Task: estimate the DFT (r2SCAN) result for Zr substituting for Y (next to 3 P and 3 Te) in Y8P3Te4Se in R-3m (1 in 16).
Answer: ΔE_sub 1.24 eV

Q: What does OFR2 give for Ga incorporated on the Ge sublattice (Ga_Ge) in rhombohedral Zn2GeO4 (zinc orthogermanate) in R-3 (1 out of 6) (remark: doubtful: it includes the strain energy of another functional's geometry)?
A: The ΔE_sub is 1.70 eV.

Q: What does DFT-PBEsol give for Au incorporated on the Pd sublattice (Au_Pd) in monoclinic PdCu4 in C2/m (1 out of 6)?
A: The average DOS within approximately ±0.4 eV of the Fermi level is 0.321 states/eV per atom.

Task: estimate the MACE-MPA-0 (machine-learned potential) result for the neutral Zr self-interstitial (Zr_i) in vacancy-ordered double perovskite caesium zirconium chloride (36-atom supercell, referenced to the pure elements).
Answer: E_form 2.60 eV